First-principles data

tetragonal SnIn2AgSr in I4mm, neutral silver interstitial, supercell of 25 atoms by HISS -> DOS within ~0.4 eV of E_F 0.204 states/eV per atom